Calculated properties

According to rev-vdW-DF2//r2SCAN+rVV10, aniline adsorbed on chlorinated α-Al2O3(0001), with 5.1 terminal Cl and 5.1 bridging OH per nm² (molecular adsorption, coverage 0.73 nm⁻²) (remark: not checked against measurements; distant slab atoms move, so it may depend on the cell's size; at best metastable, as a reacted form is lower in r2SCAN+rVV10) has an adsorption energy (negative if bound) of -0.74 eV.
At the HSE06//r2SCAN+rVV10 level, a single Ga atom adsorbed on monolayer WSe$_2$ (remark: the same calculation in r2SCAN+rVV10 missed its lab check on barriers) shows a hopping diffusion barrier in the easiest direction of 0.091 eV.
At the G0W0@ωB97X-D3(BJ)//ωB97X-D3(BJ) level, gaseous AlBr3(thf) (name: tribromo(tetrahydrofuran)aluminium) (remark: not checked against measurements) shows a binding energy of occupied level 2 (counted from the highest, with levels of like energy grouped) of 10.4 eV, a binding energy of occupied level 3 (counted from the highest, with levels of like energy grouped) of 10.7 eV, a binding energy of occupied level 4 (counted from the highest, with levels of like energy grouped) of 11.8 eV, a binding energy of occupied level 5 (counted from the highest, with levels of like energy grouped) of 11.9 eV, a binding energy of occupied level 6 (counted from the highest, with levels of like energy grouped) of 12.5 eV and a binding energy of occupied level 7 (counted from the highest, with levels of like energy grouped) of 13.4 eV.
According to r2SCAN, As on N's site in wurtzite AlN [P63mc] (net spin 2 μB at charge +2 and 1 μB at charge +1) (remark: the spin is unsure; such values missed their lab check) has an emission width at 0 K (electron capture at charge +2) of 0.48 eV.
According to detailed balance with unit sticking on r2SCAN+rVV10//rev-vdW-DF2, Cu(hfac)2 adsorbed on Al/Cu-terminated η2-CuAl(001) (axes b < c < a) (hfac: hexafluoroacetylacetonate) (remark: the same calculation in rev-vdW-DF2 missed its lab check on binding energies) has a log10 of the desorption rate constant in s⁻¹ (200 °C) of -38.3, a log10 of the desorption rate constant in s⁻¹ (300 °C) of -28.3 and a log10 of the desorption rate constant in s⁻¹ (400 °C) of -21.3.
According to HSE06, an O atom (bonded to 4 Hf at 2.05 to 2.64 Å; 3.0 Å from the defect's centre; 5.6 Å into the amorphous HfO2 from the other interface) at an O vacancy with added F (charge +1; 5.5 Å into the amorphous HfO2 from the interface) in a stack of amorphous HfO2 on amorphous In2O3 (remark: one small model of the interface) has an intrinsic-atomic-orbital (IAO) charge of O (ground state) of -0.77 e.
According to r2SCAN, a defect pair of oxygen on the arsenic site and oxygen on the arsenic site in cubic aluminium arsenide (charge +2, C2v symmetry, local vibrational mode: the highest of 10 found about its light atoms, shared by the defect's O and O) (remark: further local modes may be missing) has a harmonic wavenumber of 504 cm-1, a harmonic wavenumber (64-site cell, one k-point) of 504 cm-1 and a harmonic wavenumber (¹⁸O in place of ¹⁶O at both of the defect's O) of 482 cm-1.
At the r2SCAN+rVV10//rev-vdW-DF2 level, the reaction Sc(Me-amd)Cp2* → ScCp2* + Me-amd* on Sc/Si-terminated ScSi(010) (axes c < a < b) (Me-amd: N,N'-dimethylacetamidinate) (remark: the same calculation in rev-vdW-DF2 missed its lab check; an adsorbate's ring lies on the surface, and has nearly left its metal) shows an activation barrier from the adsorbed reactant of 0.84 eV.
According to optB88-vdW//rev-vdW-DF2, the formation of 2 NH$_2$* from N$_2$H$_4$* on Ir(211) with acac preadsorbed at an areal density of 1.6 nm⁻² (1.82 nm² cell, acac: acetylacetonate) (remark: the same calculation in rev-vdW-DF2 missed its lab check on clean surfaces' barriers; the layer rearranges into a higher form than its reference, and a lower one may exist; the layer has a lower arrangement that the search missed; the search may have missed a lower arrangement of the layer) has an activation barrier from the adsorbed reactant of 0.28 eV.
At the r2SCAN level, La migration by the interstitial mechanism in WN [Pm-3m] (remark: not checked against measurements; a lower resting form isn't counted; a structure wasn't relaxed in its final electronic state; a lower path may be missing) shows a migration barrier (in all three dimensions) of 5.78 eV and a solution energy at the highest saddle (against bulk La) of 9.50 eV.
According to HSE06 on r2SCAN geometries, an O atom (bonded to 1 In, 1 Ga and 2 Zn at 1.82 to 2.12 Å) in amorphous In-Ga-Zn-O (In:Ga:Zn = 1:1:2) (quenched structure 8, no defects) (remark: such values missed their lab check; a learned potential made the glass) has a quadrupole coupling C_Q of ¹⁷O of -1.73 MHz.
According to PBEsol, diffusion of the pair of substitutional B and a vacancy on Si sites along the (101) twin boundary in C54 TiSi2 (conventional cell with a the shortest and c the longest edge) (remark: not checked against measurements) has a segregation energy from the same defect in bulk TiSi2 (negative if bound) of -1.58 eV.